Computed values

4H-SiC, potassium at the carbon position, on the 2b site with 4 Si neighbours at a mean 1.88 Å
functional: DD-RSH-CAM
remark: a charge may not be stable
donor level (1+/0) above E_v: 2.39 eV
donor level (1+/0) below E_c: 0.95 eV
acceptor level (0/1-) above E_v: 2.51 eV
acceptor level (0/1-) below E_c: 0.83 eV

SiH3I* → SiH3* + I* on the Si-terminated tetragonal WSi2(112) surface
functional: optB88-vdW//rev-vdW-DF2
remark: the same calculation in rev-vdW-DF2 missed its lab check
transition-state energy relative to the adsorbed reactant: 0.15 eV
transition-state level on the energy profile, with the gas-phase reactant as zero: -0.39 eV